DFT results

crystal  symmetry  system  method  remark  result
NaMnF4  P2_1/c, No. 14  +3% equibiaxial strain in (001)  PET-OMat-S (machine-learned potential)  -  E_strain 5.431 meV per atom; mean in-plane normal stress in the tension-positive convention 2.022 GPa
InGaSe2  -  sheet, +3.2% uniaxial strain along a shortest lattice vector, other dimensions held  PET-OMAD-S (machine-learned potential)  -  E_strain 5.504 meV per atom; uniaxial stress (tension positive) 1.671 N/m
CdZn4O5  Cm  +0.8% biaxial strain in the (001) plane  MACE-MPA-0 (machine-learned potential)  -  E_strain 0.628 meV per atom; mean in-plane normal stress in the tension-positive convention 0.952 GPa
GaAlP2  Pmn2_1, No. 31  +3% equibiaxial strain in (001)  GFN1-xTB (tight binding)  -  E_strain 11.94 meV per atom; mean in-plane normal stress in the tension-positive convention 2.821 GPa
kesterite-type Cu2ZnSnS4  -  uniaxial strain ε = +1% along [001]  DFT-PBE  -  E_strain 0.319 meV per atom; axial stress under uniaxial loading (tensile positive) 0.501 GPa
Ni4SiGe3  P2_1/m, No. 11  (010) biaxial strain, ε_∥ = +1.6%, ε_⊥ = 0  PET-OMat-S (machine-learned potential)  -  E_strain 6.007 meV per atom; mean in-plane normal stress in the tension-positive convention 4.359 GPa
Pd  Fm-3m  +2% biaxial strain in the (001) plane, other dimensions held  MEAM (force field)  -  E_strain 13.94 meV per atom; mean in-plane normal stress in the tension-positive convention 7.164 GPa
ScB7N8  Cm  +3% uniaxial strain along [010]  PBE+D3(BJ)  -  E_strain 17.42 meV per atom; axial stress under uniaxial loading (tensile positive) 19.54 GPa
AgInCl4  C2/m, No. 12  +1.5% equibiaxial strain in (100)  DFT (LDA)  -  E_strain 2.138 meV per atom; mean in-plane normal stress in the tension-positive convention 0.971 GPa
Sc2O3  C2/m, No. 12  uniaxially strained by -3.6% along [001], zero transverse strain  DFT-r2SCAN  doubtful  E_strain 15.00 meV per atom
pyrochlore Bi2Os2O7  -  -0.75% equibiaxial strain in (001)  SevenNet-l3i5 (machine-learned potential)  -  E_strain 1.038 meV per atom; mean in-plane normal stress in the tension-positive convention -1.708 GPa
BiSb3Te6  R3m, No. 160  uniaxial strain ε = -1% along [1-100]  SevenNet-l3i5+D3(BJ) (machine-learned potential)  -  E_strain 0.325 meV per atom; axial stress under uniaxial loading (tensile positive) -0.324 GPa
SiO2  P1, No. 1  +2% equibiaxial strain in (001)  PET-MAD-S 1.6 (machine-learned potential)  -  E_strain 4.353 meV per atom; mean in-plane normal stress in the tension-positive convention 2.095 GPa
TaWCo6  P4/mmm, No. 123  -2.4% equibiaxial strain in (001)  EAM (force field)  -  E_strain 4.117 meV per atom; mean in-plane normal stress in the tension-positive convention -2.644 GPa
GeSi3  R3m, No. 160  (0001) biaxial strain, ε_∥ = +3%, ε_⊥ = 0  DFT-PBEsol  -  E_strain 23.79 meV per atom; mean in-plane normal stress in the tension-positive convention 5.639 GPa
C  -  two-dimensional (2D) nanosheet, under an in-plane biaxial strain of -0.5%  DFT-r2SCAN  -  E_strain 1.782 meV per atom; average in-plane stress σ_2D (+ tensile, − compressive) -2.210 N/m
SnGe4Si  Imm2, No. 44  +1% equibiaxial strain in (001)  SevenNet-l3i5 (machine-learned potential)  -  E_strain 1.409 meV per atom; mean in-plane normal stress in the tension-positive convention 0.901 GPa
Cu2BiSb  P-6m2  -3% biaxial strain in the (0001) plane, other dimensions held  DFT-PBE  doubtful  E_strain 26.84 meV per atom; mean in-plane normal stress in the tension-positive convention -6.378 GPa
Ba2TiSnO6  P4/mmm  -1.5% biaxial strain in the (110) plane  DFT-PBEsol  -  E_strain 7.069 meV per atom; mean in-plane normal stress in the tension-positive convention -5.521 GPa
TiSnS4  I-4, No. 82  uniaxial strain ε = +1.5% along [001]  PET-OMAD-S (machine-learned potential)  -  E_strain 0.268 meV per atom; axial stress under uniaxial loading (tensile positive) 0.218 GPa
Mo2S3  P2_1/m, No. 11  (100) biaxial strain, ε_∥ = +2.4%, ε_⊥ = 0  PET-OMat-S (machine-learned potential)  -  E_strain 11.20 meV per atom; mean in-plane normal stress in the tension-positive convention 4.245 GPa
NaHZnP2O7  P-1, No. 2  uniaxial strain ε = +1.5% along [100]  SevenNet-l3i5 (machine-learned potential)  -  E_strain 0.440 meV per atom; axial stress under uniaxial loading (tensile positive) 0.795 GPa
SnGeSi2O8  Imm2, No. 44  +2% equibiaxial strain in (001)  rigid-ion Morse (force field)  -  E_strain 9.601 meV per atom; mean in-plane normal stress in the tension-positive convention 7.750 GPa
HfZrTi2S8  Cmm2, No. 35  +2% equibiaxial strain in (001)  MACE-MPA-0 (machine-learned potential)  -  E_strain 6.965 meV per atom; mean in-plane normal stress in the tension-positive convention 2.566 GPa
zinc-blende AlP  F-43m  +2.4% biaxial strain in the (110) plane  GFN1-xTB (tight binding)  -  E_strain 10.49 meV per atom; mean in-plane normal stress in the tension-positive convention 3.179 GPa
Mo2SSe2Te  P3m1, No. 156  (0001) biaxial strain, ε_∥ = +1.6%, ε_⊥ = 0  DFT (LDA)  -  E_strain 6.672 meV per atom; mean in-plane normal stress in the tension-positive convention 3.544 GPa
YSc2InN4  I-4m2, No. 119  +1% equibiaxial strain in (001)  MACE-MPA-0+D3(BJ) (machine-learned potential)  -  E_strain 2.933 meV per atom; mean in-plane normal stress in the tension-positive convention 3.717 GPa
inverse spinel MgGa2O4  Imma  -2.4% uniaxial strain along [010], other dimensions held  DFT-PBE  -  E_strain 6.170 meV per atom; axial stress under uniaxial loading (tensile positive) -7.985 GPa
Bi2TeSe  P3m1, No. 156  uniaxially strained by -4.5% along [1-100], zero transverse strain  GFN1-xTB (tight binding)  -  E_strain 22.22 meV per atom; axial stress under uniaxial loading (tensile positive) -5.973 GPa
FeNiB2  Amm2, No. 38  -1.5% equibiaxial strain in (001)  MACE-MPA-0 (machine-learned potential)  -  E_strain 4.384 meV per atom; mean in-plane normal stress in the tension-positive convention -6.141 GPa
Na2CaSnO4  C2/m, No. 12  -0.8% equibiaxial strain in (010)  DFT-PBEsol  -  E_strain 1.038 meV per atom; mean in-plane normal stress in the tension-positive convention -1.455 GPa
HfO2  P42/nmc  -2% biaxial strain in the (001) plane  rSCAN  -  E_strain 18.52 meV per atom; mean in-plane normal stress in the tension-positive convention -13.58 GPa